Simulation summary

- ordered ZnS0.4Te0.6 (space group R3m): Stillinger-Weber (force field) atomic volume 25.0 Å³ per atom